At the DFT-r2SCAN level, the (30-2) surface of Zn2GaPN4 (P21) shows a surface energy σ of 1.56 J/m².
According to DFT-r2SCAN, S6O17 (P1) has an E<sub>form</sub> of -1.08 eV per atom.
At the DFT-r2SCAN level, Ac<sub>2</sub>NF (R-3m) shows an atomic volume of 20.9 Å^3/atom.
According to r2SCAN+rVV10, the (100) facet of MgCd<sub>4</sub>Te<sub>5</sub> (I-4m2) has a surface energy σ of 0.39 J/m².
According to r2SCAN+rVV10, CuSc<sub>2</sub>AsS<sub>2</sub> (R3m) has a density of 4.32 g/cm^3, an energy above the convex hull of competing phases of 61 meV atom⁻¹ and a crystal binding energy relative to isolated atoms of 5.16 eV per atom.
At the DFT-r2SCAN level, InAlBr4 (Pnna) shows an E<sub>form</sub> of -1.16 eV per atom.
At the r2SCAN+U+rVV10 level, Tl<sub>3</sub>Ni<sub>2</sub>F<sub>7</sub> (Cmmm) shows a density of 8.02 g/cm^3 and an energy above the convex hull of competing phases of 7 meV atom⁻¹.
At the rev-vdW-DF2 level, TiNb<sub>2</sub>WO<sub>10</sub> (P2<sub>1</sub>/m) shows a calculated band gap of 2.08 eV.
At the DFT-r2SCAN level, Rb<sub>2</sub>BaSn<sub>2</sub>O<sub>6</sub> (I4/mmm) shows an E<sub>form</sub> of -1.94 eV per atom.
According to r2SCAN+rVV10, the (001) surface of Ni2Mn2Th5N9 (Immm) has a surface energy σ of 1.62 J/m².
At the r2SCAN+U level, TaWO5 (C2/c) shows a magnetic moment of 0.00 Bohr magnetons per atom.
At the DFT-r2SCAN level, the (001) facet of Ba<sub>2</sub>Sc<sub>3</sub>Sn<sub>2</sub>O<sub>2</sub> (I4/mmm) shows a surface energy σ of 0.94 J/m².